Computed values

[r2SCAN on r2SCAN+rVV10 geometries] bare (0001)-oriented slab of hexagonal La₂O₃, N atom (bonded to 2 C and Hf, and to La of the surface; one of 3 alike) of intact adsorbed HfCp(NMe2)3, adsorption density 0.83 nm⁻² (remark: a little less sure, as it converged slowly): final-state Bader charge of N, including the core-hole charge = -1.20 e, Bader electrons gained by the adsorbate upon core-hole creation (overestimates the charge transfer) = 0.17
[r2SCAN] VSi₂ [P6₂22, #180], Nᵢ, lowest-energy site, N coordinated by 2 Si and 3 V: Bader charge on N = -2.12 e, nitrogen atomic volume V from Bader partitioning = 10.5 Å3
[r2SCAN] wurtzite GaN [P63mc], Be on Ga's site next to P on N's site, charge -1: mean Bader charge on 2 N atoms at 2.2 Å from the defect centre = -1.74 e, QTAIM charge of a single N atom 2.3 Å away from the defect centre = -1.74 e, mean Bader charge on 3 Ga atoms at 2.8 Å from the defect centre = 1.41 e, QTAIM charge of a single Ga atom 3.0 Å away from the defect centre = 1.62 e, QTAIM charge of a single N atom 3.2 Å away from the defect centre = -1.61 e, mean Bader charge on 3 Ga atoms at 3.2 Å from the defect centre = 1.61 e
[r2SCAN on r2SCAN+rVV10 geometries] clean Ge(100)-p(2×2) surface with asymmetric dimers, N atom (bonded to 2 C and Zr, and to Ge of the surface; one of 2 alike) of intact adsorbed ZrCp(NMe2)3, adsorption density 0.78 nm⁻²: Bader atomic charge q(N) in the electronic ground state = -1.28 e, final-state Bader charge of N, including the core-hole charge = -1.22 e, Bader electrons gained by the adsorbate upon core-hole creation (overestimates the charge transfer) = 0.31, max–min spread in initial-state N 1s chemical shifts among like atoms = 0.09 eV
[r2SCAN on r2SCAN+rVV10 geometries] bare β-Si3N4(0001), surface N atom (bonded to 2 Si, and to W of the adsorbate; 0.2 Å below the adsorbate-free surface's top heavy atom) beside the adsorbed product of the step WF5* → WF4* + F* (earlier: WF6 dissociates at its bond to F), coverage 0.67 per nm² (remark: the surface is metastable, as it has a lower form; the product may have lower forms): Bader atomic charge q(N) in the electronic ground state = -1.77 e
[r2SCAN] m-HfO₂(010) with TiN(001) top and bottom electrodes and 3.7 additional O atoms per nm², N atom (bonded to 5 Ti at 2.04 to 2.10 Å; 2.3 Å from the defect's centre; 2.2 Å into the electrode from the electrode's outer plane) at a Ti vacancy (in the electrode's outer plane) in a stack (remark: one small model of the interface; includes a wider rearrangement of the stack; atoms move off their sites): net atomic charge of N from Bader analysis of the ground state = -1.69 e
[r2SCAN on r2SCAN+rVV10 geometries] bare cubic TaN(100), distorted, surface N atom (bonded to 4 Ta, and to B of the adsorbate; 0.2 Å above the adsorbate-free surface's top heavy atom) beside intact adsorbed BCl3, coverage 0.65 per nm² (remark: the thin slab distorts; the surface is metastable, as it has a lower form; a bond of the surface opens): Bader atomic charge q(N) in the electronic ground state = -1.89 e, final-state Bader charge of N, including the core-hole charge = -1.56 e
[r2SCAN on r2SCAN+rVV10 geometries] hydroxylated (0001) surface of wurtzite ZnO with 5.6 bridging OH groups per nm², N atom (in C4H13N2OSn; bonded to 2 C and Sn, and to Zn of the surface) of the adsorbed product of the step O-Sn(NMe2)3* + H2O → O-Sn(NMe2)2(OH)* + HNMe2 (earlier: Sn(NMe2)4 binds at O-H and loses NMe2 as HNMe2), adsorption density 0.92 nm⁻² (remark: the slab has an unscreened polarization field; the product may have lower forms): Bader atomic charge q(N) in the electronic ground state = -1.22 e, final-state Bader charge of N, including the core-hole charge = -1.19 e, Bader electrons gained by the adsorbate upon core-hole creation (overestimates the charge transfer) = 0.30
[r2SCAN on r2SCAN+rVV10 geometries] bare anatase TiO2(101), N atom (bonded to 2 C and Si, and to Ti of the surface; one of 2 alike) of intact adsorbed SiMe2(NMe2)2, coverage 0.86 per nm²: Bader atomic charge q(N) in the electronic ground state = -1.46 e, final-state Bader charge of N, including the core-hole charge = -1.30 e, Bader electrons gained by the adsorbate upon core-hole creation (overestimates the charge transfer) = 0.17
[r2SCAN on r2SCAN+rVV10 geometries] AlN(101̄0) fully covered with Al-NH₂ and N-H groups (one NH₂ per top Al, one H per top N), N atom (in C3H10AlN2O; bonded to 2 H and N; accepting 2 H bonds from N) of the adsorbed product of the step N-AlMe(OiPr)* + N2H4 → N-Al(OiPr)(NHNH2)* + CH4 (earlier: AlMe2(OiPr) monomer binds at N-H and loses Me as CH4), adsorption density 1.08 nm⁻² (remark: the product may have lower forms): Bader atomic charge q(N) in the electronic ground state = -0.79 e, final-state Bader charge of N, including the core-hole charge = -0.93 e, Bader electrons gained by the adsorbate upon core-hole creation (overestimates the charge transfer) = 0.15
[r2SCAN on r2SCAN+rVV10 geometries] bare, unpassivated (111) Cu₂O, N atom (in C5H8N2; bonded to 3 C; one of 2 alike) of reacted 1,3-dimethylimidazol-2-ylidene (turned into C5H8N2O (with O from the slab, with no bond to the surface)), adsorption density 0.81 nm⁻² (remark: another termination may be more stable; the surface is metastable, as it has a lower form; includes a rearrangement of the slab; other products may be lower; less sure, as electrons probably drifted into a level that the hole pulls down): final-state Bader charge of N, including the core-hole charge = -1.20 e, Bader electrons gained by the adsorbate upon core-hole creation (overestimates the charge transfer) = 0.25
[r2SCAN on r2SCAN+rVV10 geometries] bare 4H-SiC(112̄0), N atom (bonded to 2 C and Hf, and to Si of the surface; one of 3 alike) of intact adsorbed Hf(NMe2)4, adsorption density 0.93 nm⁻² (remark: partly dissociated, with a bond stretched by over 18%): Bader atomic charge q(N) in the electronic ground state = -1.45 e, final-state Bader charge of N, including the core-hole charge = -1.30 e, Bader electrons gained by the adsorbate upon core-hole creation (overestimates the charge transfer) = 0.22, max–min spread in initial-state N 1s chemical shifts among like atoms = 0.49 eV
[r2SCAN on r2SCAN+rVV10 geometries] NH₂-terminated α-cristobalite SiO₂(101) (4.9 NH₂/nm²), surface N atom (bonded to H and Si, and to Al of the adsorbate; level with the adsorbate-free surface's top heavy atom) beside the adsorbed product of the step N-H* + AlCl3 → N-AlCl2* + HCl, adsorption density 0.61 nm⁻² (remark: one of several forms of this termination; the surface is metastable, as it has a lower form; the product may have lower forms): Bader atomic charge q(N) in the electronic ground state = -1.97 e, final-state Bader charge of N, including the core-hole charge = -1.52 e